First-principles data

formula & symmetry & system & functional & remark & result \\
\hline
pyrochlore-type scandium pyrosilicate & - & +4.5% shear strain between [001] and [110] & rigid-ion Morse (force field) & - & energy relative to the unstrained cell 1.308 meV/atom; shear stress 1.088 GPa \\
LaAlTiO$_{5}$ & C2/c, monoclinic & +1.5% biaxial strain in the (001) plane & PET-MAD-S 1.6 (machine-learned potential) & - & energy relative to the unstrained cell 4.468 meV/atom; mean in-plane stress, positive in tension 3.701 GPa \\
KBa$_{2}$BiO$_{5}$ & Immm, orthorhombic & -0.5% biaxial strain in the (010) plane & MACE-MPA-0 (machine-learned potential) & - & energy relative to the unstrained cell 0.456 meV/atom; mean in-plane stress, positive in tension -0.739 GPa \\
Cd$_{7}$BeS$_{6}$Se$_{2}$ & P3m1, trigonal & +2% biaxial strain in the (11-20) plane, other dimensions held & MACE-MPA-0 (machine-learned potential) & - & energy relative to the unstrained cell 7.346 meV/atom; mean in-plane stress, positive in tension 2.207 GPa \\
PtNi$_{3}$Si$_{4}$ & Cmc2$_{1}$, orthorhombic & +2.25% shear strain between [100] and [010] & PET-OMAD-S (machine-learned potential) & - & energy relative to the unstrained cell 2.020 meV/atom; shear stress 2.287 GPa \\
Ag$_{3}$Cu$_{4}$ & I4/mmm, tetragonal & -3% biaxial strain in the (001) plane, other dimensions held & PET-OMat-S (machine-learned potential) & - & energy relative to the unstrained cell 20.41 meV/atom; mean in-plane stress, positive in tension -8.255 GPa \\
Mn$_{5}$FePt$_{2}$Ni$_{8}$ & P$\bar{1}$, triclinic & -3% biaxial strain in the (001) plane & r²SCAN & doubtful & energy relative to the unstrained cell 24.23 meV/atom; mean in-plane stress, positive in tension -10.90 GPa \\
Cu2HfP2 & P-3m1 & -1% biaxial strain in the (0001) plane & PET-OMAD-S (machine-learned potential) & - & energy relative to the unstrained cell 2.291 meV/atom; mean in-plane stress, positive in tension -2.537 GPa \\
SiH4 & I-43m & -2.4% biaxial strain in the (111) plane & MACE-MPA-0+D3(BJ) (machine-learned potential) & - & energy relative to the unstrained cell 0.568 meV/atom; mean in-plane stress, positive in tension -0.321 GPa \\
sodium monoxide (Na$_{2}$O) & Fd$\bar{3}$m, cubic & +2% biaxial strain in the (111) plane, other dimensions held & PBEsol & - & energy relative to the unstrained cell 3.308 meV/atom; mean in-plane stress, positive in tension 0.626 GPa \\
2H-WTe2 & P63/mmc & +0.75% uniaxial strain along [11-20] & vdW-DF-C09 & - & energy relative to the unstrained cell 0.758 meV/atom; uniaxial stress, positive in tension 1.258 GPa \\
Ba$_{3}$Sn$_{2}$O$_{7}$ & Cmmm, orthorhombic & -0.8% biaxial strain in the (100) plane & rigid-ion Morse (force field) & - & energy relative to the unstrained cell 1.082 meV/atom; mean in-plane stress, positive in tension -1.482 GPa \\
C4H8N2O2Se & P-1 & +1% biaxial strain in the (010) plane, other dimensions held & r2SCAN+D3(BJ) & - & energy relative to the unstrained cell 0.202 meV/atom; mean in-plane stress, positive in tension 0.331 GPa \\
CuAuInAlTe$_{4}$ & I$\bar{4}$, tetragonal & +0.8% biaxial strain in the (110) plane & r²SCAN & - & energy relative to the unstrained cell 1.111 meV/atom; mean in-plane stress, positive in tension 0.732 GPa \\
ordered RuSi$_{0.75}$Ge$_{0.25}$ & R3, rhombohedral & -1.2% uniaxial strain along [1-100] & MACE-MPA-0 (machine-learned potential) & - & energy relative to the unstrained cell 1.724 meV/atom; uniaxial stress, positive in tension -3.467 GPa \\
YMnFeGe2 & I-4m2 & +0.75% biaxial strain in the (001) plane & PBEsol & - & energy relative to the unstrained cell 0.779 meV/atom; mean in-plane stress, positive in tension 1.368 GPa \\
anatase titanium(IV) oxide & I4$_{1}$/amd, tetragonal & -3% biaxial strain in the (001) plane, other dimensions held & PET-OMat-S (machine-learned potential) & - & energy relative to the unstrained cell 34.59 meV/atom; mean in-plane stress, positive in tension -17.03 GPa \\
Ti$_{6}$MoFe & I4/mmm, tetragonal & +2.25% uniaxial strain along [001] & EAM (force field) & - & energy relative to the unstrained cell 0.634 meV/atom; uniaxial stress, positive in tension 0.488 GPa \\
HfSSe & P6$_{3}$mc, hexagonal & +1.5% uniaxial strain along [1-100] & r2SCAN+rVV10 & - & energy relative to the unstrained cell 2.089 meV/atom; uniaxial stress, positive in tension 1.929 GPa \\
Sn$_{2}$Pb$_{3}$Si$_{3}$ & Amm2, orthorhombic & +1.5% biaxial strain in the (001) plane & PBEsol & - & energy relative to the unstrained cell 2.665 meV/atom; mean in-plane stress, positive in tension 0.895 GPa \\
ordered Sn$_{0.5}$Si$_{0.375}$Ge$_{0.125}$ & P3m1, trigonal & -1.5% biaxial strain in the (0001) plane & GFN1-xTB (tight binding) & - & energy relative to the unstrained cell 4.496 meV/atom; mean in-plane stress, positive in tension -1.752 GPa \\
ordered GaP$_{0.875}$Sb$_{0.125}$ & I$\bar{4}$2m, tetragonal & +1.6% biaxial strain in the (001) plane & PET-OMAD-S (machine-learned potential) & - & energy relative to the unstrained cell 3.724 meV/atom; mean in-plane stress, positive in tension 1.737 GPa \\
keatite (silicon(IV) oxide) & - & +1.2% shear strain between [001] and [110] & PET-OMat-S (machine-learned potential) & - & energy relative to the unstrained cell 0.159 meV/atom; shear stress 0.331 GPa \\
Mn5Fe & Cm & +1.6% biaxial strain in the (100) plane, other dimensions held & MEAM (force field) & - & energy relative to the unstrained cell 5.664 meV/atom; mean in-plane stress, positive in tension 4.428 GPa \\